First-principles data

Formula; Space group; System; Theory; Theoretical least direct gap [eV]
triclinic K₂Mn(SO₄)₂·2H₂O; P-1; at the r2SCAN+U geometry; CAM-B3LYP; 9.18